According to SevenNet-l3i5 (machine-learned potential), triclinic Mg6S3OSe2 (P1, triclinic) has a bulk modulus K of 55 GPa.
At the PBEsol level, tetragonal TiSi4C5 (I-4, tetragonal) shows a bulk modulus K of 207 GPa.
According to PET-OMat-S (machine-learned potential), orthorhombic ordered AlAs0.25Sb0.75 (Amm2, orthorhombic) has a bulk modulus K of 52 GPa.
At the PBEsol level, orthorhombic Ca2CdS3 (Immm, orthorhombic) shows a bulk modulus K of 55 GPa.